- one Sb atom filling a single Ti vacancy 0.4 Å beneath the Si/Ti-terminated (210) facet of TiSi, in the b < c < a setting, Sb leaves the lattice site during relaxation: r²SCAN+rVV10 on rescaled rev-vdW-DF2 geometries (remark: the same calculation in rev-vdW-DF2 missed its lab check on pure metals) ΔE_sub (Sb from SbH3(g) − 3/2 H2(g), Ti to Ti(s)) 0.80 eV, segregation energy E_seg with respect to the same type of site at a depth of 5.1 Å (negative if this site is favoured) -3.23 eV
- substitutional Li on the Ru site in amorphous Ru80P20, site-averaged: r2SCAN (remark: not checked against measurements; a learned potential made the glass) E_f of the substitutional defect relative to bulk Li and bulk Ru -0.12 eV
- Ag substituting for one Ni atom 2.0 Å beneath the (111) surface of ferromagnetic Ni: BEEF-vdW on rescaled rev-vdW-DF2 geometries (remark: the same calculation in rev-vdW-DF2 missed its lab check on pure metals) formation energy of substitutional Ag on the Ni site, referenced to solid Ag and ferromagnetic solid Ni 1.24 eV, segregation energy E_seg with respect to the same type of site at a depth of 4.0 Å (negative if this site is favoured) 0.01 eV
- single nickel atom in place of Ti in the top plane of the Si/Ti-terminated C54 TiSi2 (131) surface, lattice parameters a < b < c: BEEF-vdW on rescaled rev-vdW-DF2 geometries (remark: the same calculation in rev-vdW-DF2 missed its lab check on pure metals) substitutional formation energy referenced to ferromagnetic solid Ni and to solid Ti -0.03 eV, segregation energy E_seg with respect to the same type of site at a depth of 4.6 Å (negative if this site is favoured) -1.71 eV
- substitutional K on the W site in amorphous W4N, site-averaged: r2SCAN (remark: not checked against measurements; a learned potential made the glass) E_f of the substitutional defect relative to bulk K and bulk W 5.88 eV
- Al-terminated Al3Ti(110) slab with one Zr atom substituted for Al in its uppermost atomic plane: r²SCAN+rVV10 on rescaled rev-vdW-DF2 geometries (remark: the same calculation in rev-vdW-DF2 missed its lab check on pure metals) formation energy of substitutional Zr on the Al site (referenced to the elemental solids) 1.10 eV, segregation energy E_seg with respect to the same type of site at a depth of 5.4 Å (negative if this site is favoured) -0.26 eV
- substitutional Pt on the Zr site in amorphous ZrB2, site-averaged: RPBE on r²SCAN geometries (remark: not checked against measurements; a learned potential made the glass) E_f of the substitutional defect relative to bulk Pt and bulk Zr 1.52 eV
- one S atom filling a single Ti vacancy 0.2 Å beneath the Si/Ti-terminated (0001) facet of Ti5Si3, S does not stay on-site when relaxed: RPBE on rescaled rev-vdW-DF2 geometries (remark: the same calculation in rev-vdW-DF2 missed its lab check on pure metals) substitutional formation energy E_f (μ_S from gaseous H2S minus H2, μ_Ti from bulk solid Ti) -0.46 eV, segregation energy E_seg with respect to the same type of site at a depth of 5.1 Å (negative if this site is favoured) -1.31 eV
- single antimony atom substituted into the molybdenum lattice 0.7 Å beneath the (111) face, Sb does not stay on-site when relaxed: RPBE on rescaled rev-vdW-DF2 geometries (remark: the same calculation in rev-vdW-DF2 missed its lab check on pure metals) ΔE_sub (Sb from SbH3(g) − 3/2 H2(g), Mo to Mo(s)) -1.64 eV, segregation energy E_seg with respect to the same type of site at a depth of 5.2 Å (negative if this site is favoured) -1.83 eV
- substitutional K on the Zr site in amorphous Cu50Zr50, site-averaged: PBEsol on r²SCAN geometries (remark: not checked against measurements; a learned potential made the glass; only 1 site gave a value) E_f of the substitutional defect relative to bulk K and bulk Zr 3.37 eV
- single iridium atom substituted into the copper lattice 1.2 Å beneath the (110) face: rev-vdW-DF2 (remark: this method missed its lab check on pure metals) formation energy of substitutional Ir on the Cu site (referenced to the elemental solids) 0.33 eV, segregation energy E_seg with respect to the same type of site at a depth of 3.7 Å (negative if this site is favoured) 0.10 eV
- Mg on W's site in amorphous W64B20N16, mean over sites: PBEsol on r²SCAN geometries (remark: not checked against measurements; a learned potential made the glass) E_f of the substitutional defect relative to bulk Mg and bulk W 0.93 eV
- Zr substituting for one Co atom 1.9 Å beneath the (0001) surface of ferromagnetic Co: r²SCAN+rVV10 on rescaled rev-vdW-DF2 geometries (remark: the same calculation in rev-vdW-DF2 missed its lab check on pure metals) formation energy of substitutional Zr on the Co site, referenced to solid Zr and ferromagnetic solid Co 0.65 eV, segregation energy E_seg with respect to the same type of site at a depth of 4.0 Å (negative if this site is favoured) -0.11 eV
- single antimony atom substituted into the ruthenium lattice 0.3 Å beneath the (10-11) face: RPBE on rescaled rev-vdW-DF2 geometries (remark: the same calculation in rev-vdW-DF2 missed its lab check on pure metals) ΔE_sub (Sb from SbH3(g) − 3/2 H2(g), Ru to Ru(s)) -2.43 eV, segregation energy E_seg with respect to the same type of site at a depth of 4.4 Å (negative if this site is favoured) -2.32 eV
- Si-terminated NbSi2(10-12) slab with Pd substituted at one Si site 1.9 Å below the surface: RPBE on rescaled rev-vdW-DF2 geometries (remark: the same calculation in rev-vdW-DF2 missed its lab check on pure metals) formation energy of substitutional Pd on the Si site (referenced to the elemental solids) 1.16 eV, segregation energy E_seg with respect to the same type of site at a depth of 4.1 Å (negative if this site is favoured) -0.24 eV
- N in place of one Sc atom 2.6 Å below the Sc-terminated ScSi(010) surface, axes c < a < b, N relaxes off the site: rev-vdW-DF2 (remark: this method missed its lab check on pure metals) ΔE_sub (N from NH3(g) − 3/2 H2(g), Sc to Sc(s)) 3.29 eV
- Si-terminated TaSi2(10-12) with one Ta atom 3.3 Å below the surface replaced by Pd: RPBE on rescaled rev-vdW-DF2 geometries (remark: the same calculation in rev-vdW-DF2 missed its lab check on pure metals) formation energy of substitutional Pd on the Ta site (referenced to the elemental solids) 1.37 eV, segregation energy E_seg with respect to the same type of site at a depth of 4.2 Å (negative if this site is favoured) -0.44 eV
- substitutional Pt on the W site in amorphous W64B20N16, site-averaged: r2SCAN (remark: not checked against measurements; a learned potential made the glass) E_f of the substitutional defect relative to bulk Pt and bulk W 0.20 eV
- substitutional Pd at a lattice site 4.5 Å below the stepped Rh(211) surface: rev-vdW-DF2 (remark: this method missed its lab check on pure metals) formation energy of substitutional Pd on the Rh site (referenced to the elemental solids) 0.30 eV
- Zr on one top-plane Si site of the Si-terminated MnP-type RhSi(011) surface, axes chosen so that b < a < c: rev-vdW-DF2 (remark: this method missed its lab check on pure metals) formation energy of substitutional Zr on the Si site (referenced to the elemental solids) 0.31 eV
- substitutional Li on the Ti site in amorphous TiB2, site-averaged: RPBE on r²SCAN geometries (remark: not checked against measurements; a learned potential made the glass) E_f of the substitutional defect relative to bulk Li and bulk Ti 1.81 eV
- Si-terminated Mo3Si(110) slab with Nb substituted at one Si site 3.2 Å below the surface: rev-vdW-DF2 (remark: this method missed its lab check on pure metals) formation energy of substitutional Nb on the Si site (referenced to the elemental solids) 1.91 eV
- one Rh atom filling a single Ru vacancy 2.1 Å beneath the Al/Ru-terminated (110) facet of RuAl: BEEF-vdW on rescaled rev-vdW-DF2 geometries (remark: the same calculation in rev-vdW-DF2 missed its lab check on pure metals) formation energy of substitutional Rh on the Ru site (referenced to the elemental solids) -0.93 eV, segregation energy E_seg with respect to the same type of site at a depth of 4.2 Å (negative if this site is favoured) 0.02 eV
- Si at one N site 4.3 Å deep in the TiN(100) slab: r²SCAN+rVV10 on rescaled rev-vdW-DF2 geometries (remark: the same calculation in rev-vdW-DF2 missed its lab check on pure metals; run without spin, though it may be magnetic) substitutional formation energy of Si on the N site relative to bulk Si and NH3(g) − 3/2 H2 6.33 eV